crystal	case	theory	intrinsic atomic orbital (IAO) charge on the Si center [e]	intrinsic atomic orbital (IAO) charge of the departing silicon [e]
fourth transition state in the aqueous cleavage of the Si-Si bond of SiF-Si at a corner of a ten-atom cage cut from silicon and capped with H, as on a (111) face (a cluster model of silicon) by F⁻	3 further explicit waters, etchant at 1 mol/L, associative path; at this point: H transfer	ωB97M-V/SMD//B3LYP-D4	1.19	-0.15